trigonal AsCl6PbRb (space group #149); r2SCAN+rVV10; energy spacing of the two uppermost valence bands 0.20 eV
Cs2RbSrF5 (space group Immm); r2SCAN+SOC; magnitude of the valence-band spin splitting 0.00 meV; valence-band spin-splitting coefficient α 0.00 eV Å; SOC-induced conduction-band spin splitting 0.00 meV; CB spin-splitting coefficient α 0.00 eV Å
Li2CaPaS4 (space group I-4m2); r2SCAN; V_zz at the Ca nucleus 0.66 ×10²¹ V/m²; EFG asymmetry (Ca) 0.00; Ca quadrupolar coupling constant C_Q (absolute value) 0.650 MHz; highest NQR transition frequency for Ca 0.139 MHz
monoclinic CaF6Pt (space group #12); r2SCAN; ⟨V_Bader⟩(Ca) 12.1 Å3; ⟨V_Bader⟩(Pt) 12.3 Å3; ⟨V_Bader⟩(F) 16.2 Å3
monoclinic AgPdZn4 (space group #12); r2SCAN; DOS(E_F) 0.24 per eV per atom
NH4H2PO2 (space group Cmme); r2SCAN+rVV10; V_zz at the N nucleus -0.037 ×10²¹ V/m²; EFG asymmetry (N) 0.67; N quadrupolar coupling constant C_Q (absolute value) 0.018 MHz; highest NQR transition frequency for N 0.017 MHz; V_zz at the P nucleus 0.70 ×10²¹ V/m²; EFG asymmetry (P) 0.62
monoclinic C14H9IN4O2 (space group #4); r2SCAN+rVV10; V_zz at the I nucleus 111 ×10²¹ V/m²; EFG asymmetry (I) 0.09; I quadrupolar coupling constant C_Q (absolute value) 1846 MHz; highest NQR transition frequency for I 553 MHz
NiIr2 (space group I4/mmm); r2SCAN; interband ε_2 at 3 eV 17; interband ε_2 at 5 eV 5.8
orthorhombic Cu5Mn (space group #65); r2SCAN+SOC; magnetic anisotropy constant K 0.043 MJ/m³; magneto-crystalline anisotropy energy E_MCA 0.019 meV per magnetic atom; anisotropy field B_a 0.16 T; hardness parameter κ 0.34; theoretical maximum energy product 65 kJ/m³; spin magnetisation 0.68 T
monoclinic F8Fr2Mg3 (space group #12); r2SCAN; cell volume per atom 18 Å^3/atom
CsCl-type HfPt; r2SCAN; mean imaginary dielectric constant ε₂ due to interband transitions at wavelengths of 800 to 2500 nm 28
tetragonal BaIn2RhZn (space group #123); r2SCAN; unscreened free-carrier plasma energy ħω_p 3.26 eV; energy of the lowest plasmon mode 11.30 eV; percentage of solar radiation absorbed by an opaque slab 52 %; T_vis of a 10 nm film 22 %; width of the hyperbolic region 0.00 eV; mean imaginary dielectric constant ε₂ due to interband transitions at wavelengths of 800 to 2500 nm 11